First-principles data

Q: What does r2SCAN meta-GGA give for the (101) surface of RhNi4 (space group I4/mmm) (10.0 Å film)?
A: The average nearest-neighbour interatomic distance is 2.427 angstrom, the vertical distance between the film's topmost and bottommost nuclei is 9.202 angstrom and the min. internuclear distance is 2.367 angstrom.

Q: What does r2SCAN meta-GGA give for the (010) surface of Hf4CN (space group Cmmm) (11.3 Å film)?
A: The average nearest-neighbour interatomic distance is 2.221 angstrom, the vertical distance between the film's topmost and bottommost nuclei is 10.40 angstrom and the min. internuclear distance is 2.176 angstrom.

Q: What does DFT (PBEsol) give for a (10-10) film of Y3Rh2Au3 (about 12 Å thick (on the ordered crystal's own axes), with Pd for the outermost Rh)?
A: The average nearest-neighbour interatomic distance is 2.807 angstrom, the vertical height h between the lowest and highest atoms is 10.53 angstrom and the minimum distance d$_{min}$ from a substitution site to any atom in the rest of the slab is 2.796 angstrom.

Q: What does r2SCAN meta-GGA give for TiBi$_{4}$(001) surface (space group C2/c) (4.5 Å thick film)?
A: The average nearest-neighbour interatomic distance is 2.823 angstrom, the vertical distance between the film's topmost and bottommost nuclei is 3.469 angstrom and the min. internuclear distance is 2.485 angstrom.

Task: estimate the DFT (PBEsol) result for a (001) thin film of Sc$_{2}$Zr$_{2}$N$_{3}$ (film thickness ~11 Å, plane indexed on the ordered lattice, Hf replacing the outermost Zr atoms).
Answer: average nearest-neighbour interatomic distance 2.139 angstrom, vertical height h between the lowest and highest atoms 9.125 angstrom and minimum distance d$_{min}$ from a substitution site to any atom in the rest of the slab 2.043 angstrom

Q: What does r2SCAN meta-GGA give for LaC$_{8}$(10$\bar{1}$1) surface (space group P6/mmm) (9.5 Å thick film)?
A: The average nearest-neighbour interatomic distance is 1.542 angstrom, the vertical distance between the film's topmost and bottommost nuclei is 7.448 angstrom and the min. internuclear distance is 1.421 angstrom.

Q: What does DFT (PBEsol) give for a (0001) thin film of Zr$_{2}$CuZn$_{6}$ (film thickness ~11 Å, plane indexed on the ordered lattice, Ag replacing the outermost Zn atoms)?
A: The average nearest-neighbour interatomic distance is 2.565 angstrom, the vertical height h between the lowest and highest atoms is 9.569 angstrom and the minimum distance d$_{min}$ from a substitution site to any atom in the rest of the slab is 2.565 angstrom.

Task: estimate the r2SCAN meta-GGA result for HfNb$_{2}$Si$_{2}$(100) surface (space group P4/mbm) (13.6 Å thick film).
Answer: average nearest-neighbour interatomic distance 2.559 angstrom, vertical distance between the film's topmost and bottommost nuclei 12.19 angstrom and min. internuclear distance 2.423 angstrom

Task: estimate the r2SCAN meta-GGA result for Cu$_{2}$HfS$_{3}$(110) surface (space group C2/m) (10.8 Å thick film).
Answer: average nearest-neighbour interatomic distance 2.275 angstrom, vertical distance between the film's topmost and bottommost nuclei 10.92 angstrom and min. internuclear distance 2.211 angstrom

Q: What does r2SCAN meta-GGA give for MgSc$_{2}$Hf(110) surface (space group P4/mmm) (4.5 Å thick film)?
A: The average nearest-neighbour interatomic distance is 2.959 angstrom, the vertical distance between the film's topmost and bottommost nuclei is 2.210 angstrom and the min. internuclear distance is 2.921 angstrom.

Task: estimate the r2SCAN meta-GGA result for the (100) surface of AuCu2SiS4 (space group I-42m) (13.4 Å film).
Answer: average nearest-neighbour interatomic distance 2.189 angstrom, vertical distance between the film's topmost and bottommost nuclei 13.56 angstrom and min. internuclear distance 2.073 angstrom

Q: What does DFT (PBEsol) give for La$_{3}$Co$_{3}$Sb(0001) surface (space group P6$_{3}$/m) (8.5 Å thick film)?
A: The average nearest-neighbour interatomic distance is 2.353 angstrom, the vertical distance between the film's topmost and bottommost nuclei is 6.511 angstrom and the min. internuclear distance is 2.102 angstrom.

Task: estimate the r2SCAN meta-GGA result for YNiGe$_{2}$(100) surface (space group Cmcm) (6.1 Å thick film).
Answer: average nearest-neighbour interatomic distance 2.475 angstrom, vertical distance between the film's topmost and bottommost nuclei 4.588 angstrom and min. internuclear distance 2.281 angstrom

Task: estimate the DFT (PBEsol) result for a (110) thin film of CaMgAuIn (film thickness ~12 Å, plane indexed on the ordered lattice, Zn replacing the outermost In atoms).
Answer: average nearest-neighbour interatomic distance 2.762 angstrom, vertical height h between the lowest and highest atoms 10.85 angstrom and minimum distance d$_{min}$ from a substitution site to any atom in the rest of the slab 2.575 angstrom

Q: What does DFT (PBEsol) give for SmRh$_{2}$B$_{2}$C(100) surface (space group I4/mmm) (3.8 Å thick film)?
A: The average nearest-neighbour interatomic distance is 1.841 angstrom, the vertical distance between the film's topmost and bottommost nuclei is 1.865 angstrom and the min. internuclear distance is 1.469 angstrom.

Q: What does r2SCAN meta-GGA give for Au$_{3}$Cu(100) surface (space group I4/mmm) (5.9 Å thick film)?
A: The average nearest-neighbour interatomic distance is 2.772 angstrom, the vertical distance between the film's topmost and bottommost nuclei is 4.080 angstrom and the min. internuclear distance is 2.700 angstrom.